Simulation summary

formula & symmetry & method & remark & heat of formation [eV/atom] \\
\hline
ZnCuTi & P6$_{3}$/mmc, No. 194 & MS2 & doubtful: it includes the strain energy of another functional's geometry & -0.17 \\